Q: What does r²SCAN on HSE06 geometries give for interstitial N in beta-Si3N4 [P63/m] (charge +2, spin 1/2, about Cs symmetry, nucleus: N with 3 Si at 1.67 to 1.73 Å, 3.67 Å from the atom with the most spin)?
A: The quadrupole coupling eQVzz/h of ¹⁴N is -2.07 MHz and the net spin on the atom (in its Voronoi cell) is 0.025 electrons.

Q: What does r²SCAN on HSE06 geometries give for the Mn_Ga defect in wurtzite GaN [P63mc] (charge 0, spin 2, about C3v symmetry, nucleus: N with 3 Ga at 1.92 to 1.96 Å and 1 Mn at 2.00 Å, 2.0 Å from the atom with the most spin, mean of 3 alike)?
A: The quadrupole coupling eQVzz/h of ¹⁴N is -1.14 MHz and the net spin on the atom (in its Voronoi cell) is 0.070 electrons.